Q: What does HSE06 on r²SCAN geometries give for an O atom (bonded to 3 In; to 4 In without the defect; 2.38 Å from the defect) at an O vacancy (charge 0; the missing O was bonded to 3 In and 1 Ga; nearest metals In at 1.7 Å, Ga at 1.8 Å, In at 2.4 Å, In at 2.6 Å and Zn at 3.3 Å) in amorphous InGaZnO4 of low density (5.53 g/cm³) (remark: such values missed their lab check; a learned potential made the glass)?
A: The ¹⁷O NMR quadrupolar coupling parameter C_Q is 4.80 MHz.